First-principles data

Task: estimate the r²SCAN result for Cd<sub>2</sub>SiTe<sub>4</sub> (I-4, No. 82).
Answer: mass density 5.46 g cm⁻³, E<sub>hull</sub> (compound itself excluded from the hull) 9 meV per atom and E<sub>coh</sub> 2.63 eV atom⁻¹

Q: What does r²SCAN give for Sr<sub>2</sub>AuP (Fm-3m, No. 225)?
A: The mass density is 6.32 g cm⁻³, the E<sub>hull</sub> (compound itself excluded from the hull) is 64 meV per atom and the E<sub>coh</sub> is 3.64 eV atom⁻¹.

Task: estimate the r²SCAN+rVV10 result for CsNbBr<sub>3</sub> (P-6m2, No. 187).
Answer: mass density 4.94 g cm⁻³ and E<sub>coh</sub> 3.80 eV atom⁻¹

Q: What does r²SCAN give for PbCuNiF6 (P21)?
A: The mass density is 5.94 g cm⁻³, the E<sub>hull</sub> (compound itself excluded from the hull) is 54 meV per atom and the E<sub>coh</sub> is 4.02 eV atom⁻¹.

Q: What does HSE06+D3 give for AgSbTeSe (R3m, No. 160)?
A: The mass density is 7.41 g cm⁻³.

Task: estimate the r²SCAN result for CuNiO(SO4) (C2/c).
Answer: mass density 4.49 g cm⁻³, E<sub>hull</sub> (compound itself excluded from the hull) 71 meV per atom and E<sub>coh</sub> 4.39 eV atom⁻¹

Q: What does r²SCAN give for CaMg<sub>3</sub>Cd<sub>2</sub>P<sub>4</sub> (P-3m1, No. 164)?
A: The mass density is 3.67 g cm⁻³, the E<sub>hull</sub> (compound itself excluded from the hull) is 13 meV per atom and the E<sub>coh</sub> is 3.05 eV atom⁻¹.

Task: estimate the r²SCAN result for 2H-AgInO2 (P63/mmc).
Answer: mass density 7.17 g cm⁻³

Q: What does r²SCAN+rVV10 give for Mg<sub>2</sub>BeAs<sub>2</sub> (I-42d, No. 122)?
A: The mass density is 3.39 g cm⁻³, the E<sub>hull</sub> (compound itself excluded from the hull) is 80 meV per atom and the E<sub>coh</sub> is 3.26 eV atom⁻¹.

Task: estimate the r²SCAN result for V<sub>2</sub>ReRh<sub>9</sub> (R3m, No. 160).
Answer: mass density 12.37 g cm⁻³, E<sub>coh</sub> 5.81 eV atom⁻¹ and electronic DOS g(E<sub>F</sub>) 0.72 per eV per atom

Task: estimate the r²SCAN+rVV10 result for Tl3VSe4 (I-43m).
Answer: mass density 7.05 g cm⁻³, E<sub>hull</sub> (compound itself excluded from the hull) -48 meV per atom and E<sub>coh</sub> 3.48 eV atom⁻¹

Task: estimate the r²SCAN+U result for barium monoferrite (C2, No. 5).
Answer: mass density 4.55 g cm⁻³ and E<sub>hull</sub> (compound itself excluded from the hull) -15 meV per atom
In experiments on BaFe2O4 (hexagonal, P63/mmc), the density is 4.78 g/cm³ (298 K, X-ray).